DFT results

Q: What does r²SCAN give for a Zn atom (bonded to 4 O; 2.42 Å from the defect) at an O vacancy holding one H (charge -1; as H on metal; the missing O was bonded to 1 Ga and 3 Zn; nearest metals Ga at 1.5 Å, Zn at 1.7 Å, Zn at 1.8 Å, Zn at 2.0 Å and Ga at 3.3 Å) in amorphous Ga-Zn oxide (Ga:Zn = 1:1) (remark: such values missed their lab check; a learned potential made the glass; metals trap two of the electrons, and in HSE06 such forms are almost never as stable as charge +1)?
A: The quadrupole coupling C_Q of ⁶⁷Zn is 20.2 MHz and the field-gradient asymmetry η is 0.71.

Task: estimate the LAK on r2SCAN geometries result for a Zn atom (bonded to 4 O; 2.51 Å from the defect) at interstitial H (charge +1; as a hydroxyl; nearest metals Zn at 2.3 Å, Zn at 2.4 Å, Zn at 2.5 Å, In at 2.5 Å and In at 2.7 Å) in InGaZnO₄ (amorphous) (remark: such values missed their lab check; a learned potential made the glass; the sign means little, as η is near 1).
Answer: quadrupole coupling C_Q of ⁶⁷Zn 15.8 MHz

Q: What does LAK on r2SCAN geometries give for a Zn atom (bonded to 4 O; 3.17 Å from the defect) at an O vacancy (charge +2; the missing O was bonded to 4 Zn; nearest metals Zn at 2.0 Å, Zn at 2.4 Å, Zn at 2.4 Å, Zn at 2.5 Å and Zn at 3.2 Å) in amorphous indium-zinc oxide (1:5 In:Zn) (remark: such values missed their lab check; a learned potential made the glass; includes a lasting rearrangement of the glass; the sign means little, as η is near 1)?
A: The quadrupole coupling C_Q of ⁶⁷Zn is -16.6 MHz.

Task: estimate the LAK on r2SCAN geometries result for a Zn atom (bonded to 3 O; to 4 O without the defect; 3.56 Å from the defect) at an O vacancy holding one H (charge +1; as H on metal; the missing O was bonded to 4 Zn; nearest metals Zn at 1.7 Å, Zn at 2.1 Å, Zn at 2.8 Å, Zn at 3.2 Å and Zn at 3.6 Å) in amorphous Ga-Zn oxide (Ga:Zn = 1:5) (remark: such values missed their lab check; a learned potential made the glass; includes a lasting rearrangement of the glass).
Answer: quadrupole coupling C_Q of ⁶⁷Zn 48.5 MHz

Task: estimate the r²SCAN result for a Zn atom (bonded to 4 O; 2.50 Å from the defect) at interstitial H (charge -1; as a hydroxyl; nearest metals Zn at 2.5 Å, Zn at 2.5 Å, Zn at 2.5 Å, Zn at 2.6 Å and Zn at 3.1 Å) in a-In–Ga–Zn–O with cation ratio In:Ga:Zn = 1:1:4 (remark: such values missed their lab check; a learned potential made the glass; metals trap two of the electrons, and in HSE06 such forms are almost never as stable as charge +1).
Answer: quadrupole coupling C_Q of ⁶⁷Zn -16.1 MHz and field-gradient asymmetry η 0.69

Q: What does r2SCAN with semicore states give for a Zn atom (bonded to 4 O at 1.90 to 2.06 Å) in amorphous In-Ga-Zn oxide (In:Ga:Zn = 2:1:3) (defect-free, quenched sample 2) (remark: such values missed their lab check; a learned potential made the glass)?
A: The quadrupole coupling C_Q of ⁶⁷Zn is -23.6 MHz.

Task: estimate the LAK on r2SCAN geometries result for a Zn atom (bonded to 4 O; 3.22 Å from the defect) at an O vacancy (charge 0; the missing O was bonded to 3 In; nearest metals In at 2.0 Å, In at 2.1 Å, In at 2.3 Å, In at 2.9 Å and Zn at 3.2 Å) in a-In–Ga–Zn–O with cation ratio In:Ga:Zn = 10:1:1 (remark: such values missed their lab check; a learned potential made the glass; it may ionize in a larger cell; the sign means little, as η is near 1).
Answer: quadrupole coupling C_Q of ⁶⁷Zn 16.7 MHz

Q: What does HSE06 on r2SCAN geometries give for a Zn atom (bonded to 4 O; 3.99 Å from the defect) at interstitial H (charge -1; as a hydroxyl; nearest metals Zn at 2.5 Å, Ga at 2.5 Å, In at 2.6 Å, Zn at 2.6 Å and Zn at 2.9 Å) in a-In–Ga–Zn–O with cation ratio In:Ga:Zn = 1:3:6 (remark: such values missed their lab check; a learned potential made the glass; metals trap two of the electrons, and in HSE06 such forms are almost never as stable as charge +1; includes a lasting rearrangement of the glass)?
A: The quadrupole coupling C_Q of ⁶⁷Zn is -11.6 MHz.

Task: estimate the r²SCAN result for a Zn atom (bonded to 4 O; 3.36 Å from the defect) at interstitial H (charge +1; as a hydroxyl; nearest metals Zn at 2.4 Å, Zn at 2.6 Å, In at 2.7 Å, In at 2.9 Å and Zn at 3.0 Å) in a-In–Ga–Zn–O with cation ratio In:Ga:Zn = 5:1:6 (remark: such values missed their lab check; a learned potential made the glass).
Answer: quadrupole coupling C_Q of ⁶⁷Zn 27.6 MHz and field-gradient asymmetry η 0.64

Q: What does r²SCAN give for a Zn atom (bonded to 4 O; 2.32 Å from the defect) at interstitial H (charge +1; as a hydroxyl; nearest metals Zn at 2.3 Å, Zn at 2.5 Å, In at 2.7 Å, Zn at 2.7 Å and In at 2.9 Å) in amorphous In-Zn oxide (In:Zn = 1:1) (remark: such values missed their lab check; a learned potential made the glass; includes a lasting rearrangement of the glass)?
A: The quadrupole coupling C_Q of ⁶⁷Zn is 24.4 MHz and the field-gradient asymmetry η is 0.50.

Q: What does r²SCAN give for a Zn atom (bonded to 4 O; to 5 O without the defect; 2.61 Å from the defect) at an O vacancy (charge 0; the missing O was bonded to 2 Ga and 2 Zn; nearest metals Ga at 1.4 Å, Ga at 1.6 Å, Zn at 2.1 Å, Zn at 2.6 Å and Ga at 3.4 Å) in amorphous gallium-zinc oxide (2:1 Ga:Zn) (remark: such values missed their lab check; a learned potential made the glass)?
A: The quadrupole coupling C_Q of ⁶⁷Zn is -28.3 MHz and the field-gradient asymmetry η is 0.71.

Task: estimate the HSE06 on r2SCAN geometries result for a Zn atom (bonded to 4 O; to 5 O without the defect; 3.58 Å from the defect) at an O vacancy holding two H (charge 0; as two H on metals; the missing O was bonded to 1 In, 1 Ga and 2 Zn; nearest metals Zn at 1.9 Å, Ga at 1.9 Å, Zn at 2.2 Å, In at 2.8 Å and Ga at 3.4 Å) in a-In–Ga–Zn–O with cation ratio In:Ga:Zn = 3:1:2 (remark: such values missed their lab check; a learned potential made the glass).
Answer: quadrupole coupling C_Q of ⁶⁷Zn 17.4 MHz

Q: What does r²SCAN give for a Zn atom (bonded to 3 O and 1 H; to 4 O without the defect; 1.66 Å from the defect) at an O vacancy holding one H (charge -1; as H on metal; the missing O was bonded to 1 In, 1 Ga and 1 Zn; nearest metals Ga at 1.8 Å, Zn at 2.0 Å, In at 2.5 Å, Zn at 3.0 Å and Zn at 3.3 Å) in a-In–Ga–Zn–O with cation ratio In:Ga:Zn = 2:1:2 (remark: such values missed their lab check; a learned potential made the glass; it may ionize in a larger cell; metals trap two of the electrons, and in HSE06 such forms are almost never as stable as charge +1; includes a lasting rearrangement of the glass)?
A: The quadrupole coupling C_Q of ⁶⁷Zn is -19.2 MHz and the field-gradient asymmetry η is 0.72.

Task: estimate the r2SCAN with semicore states result for a Zn atom (bonded to 5 O at 2.01 to 2.24 Å) in a-In–Ga–Zn–O with cation ratio In:Ga:Zn = 1:1:2 (defect-free, melt-quenched sample 4) (remark: such values missed their lab check; a learned potential made the glass).
Answer: quadrupole coupling C_Q of ⁶⁷Zn -8.5 MHz

Q: What does LAK on r2SCAN geometries give for a Zn atom (bonded to 4 O; 3.22 Å from the defect) at interstitial H (charge -1; as a hydroxyl; nearest metals Zn at 2.5 Å, Zn at 2.7 Å, Zn at 2.8 Å, Ga at 2.9 Å and Ga at 3.0 Å) in amorphous Ga-Zn oxide (Ga:Zn = 1:2) (remark: such values missed their lab check; a learned potential made the glass; it may ionize in a larger cell; metals trap two of the electrons, and in HSE06 such forms are almost never as stable as charge +1)?
A: The quadrupole coupling C_Q of ⁶⁷Zn is 18.0 MHz.

Q: What does LAK on r2SCAN geometries give for a Zn atom (bonded to 5 O; to 4 O without the defect; 2.02 Å from the defect) at an O vacancy (charge +2; the missing O was bonded to 2 In and 1 Zn; nearest metals Zn at 2.0 Å, In at 2.4 Å, In at 2.6 Å, In at 3.1 Å and Zn at 3.1 Å) in amorphous In-Ga-Zn oxide (In:Ga:Zn = 4:2:3) (remark: such values missed their lab check; a learned potential made the glass)?
A: The quadrupole coupling C_Q of ⁶⁷Zn is 24.2 MHz.

Task: estimate the r2SCAN with semicore states result for a Zn atom (bonded to 4 O at 1.91 to 2.13 Å) in amorphous In-Ga-Zn oxide (In:Ga:Zn = 2:1:1) (defect-free, quenched sample 5) (remark: such values missed their lab check; a learned potential made the glass).
Answer: quadrupole coupling C_Q of ⁶⁷Zn 28.1 MHz

Q: What does r2SCAN with semicore states give for a Zn atom (bonded to 5 O at 1.95 to 2.33 Å) in a-In–Ga–Zn–O with cation ratio In:Ga:Zn = 1:4:1 (defect-free, melt-quenched sample 2) (remark: such values missed their lab check; a learned potential made the glass)?
A: The quadrupole coupling C_Q of ⁶⁷Zn is -16.0 MHz.

Task: estimate the HSE06 on r2SCAN geometries result for a Zn atom (bonded to 4 O; 2.63 Å from the defect) at an O vacancy holding two H (charge 0; as two H on metals; the missing O was bonded to 3 In and 1 Zn; nearest metals In at 1.9 Å, In at 2.5 Å, In at 2.5 Å, Zn at 2.6 Å and In at 3.6 Å) in amorphous In-Ga-Zn oxide (In:Ga:Zn = 5:1:3) (remark: such values missed their lab check; a learned potential made the glass).
Answer: quadrupole coupling C_Q of ⁶⁷Zn 30.6 MHz

Q: What does HSE06 on r2SCAN geometries give for a Zn atom (bonded to 3 O and 2 H; to 4 O without the defect; 1.79 Å from the defect) at an O vacancy holding two H (charge 0; as two H on metals; the missing O was bonded to 2 Ga and 2 Zn; nearest metals Zn at 1.8 Å, Ga at 2.0 Å, Ga at 2.1 Å, Zn at 2.3 Å and Ga at 3.3 Å) in amorphous gallium-zinc oxide (5:1 Ga:Zn) (remark: such values missed their lab check; a learned potential made the glass)?
A: The quadrupole coupling C_Q of ⁶⁷Zn is 31.3 MHz.

Q: What does LAK on r2SCAN geometries give for a Zn atom (bonded to 4 O at 1.87 to 2.12 Å) in amorphous In-Ga-Zn oxide (In:Ga:Zn = 3:1:1) (defect-free, quenched sample 3) (remark: such values missed their lab check; a learned potential made the glass)?
A: The quadrupole coupling C_Q of ⁶⁷Zn is -31.3 MHz.

Task: estimate the r²SCAN result for a Zn atom (bonded to 4 O at 1.93 to 2.03 Å) in amorphous In-Ga-Zn oxide (In:Ga:Zn = 1:2:1) (defect-free, quenched sample 4) (remark: such values missed their lab check; a learned potential made the glass).
Answer: quadrupole coupling C_Q of ⁶⁷Zn 36.6 MHz and field-gradient asymmetry η 0.39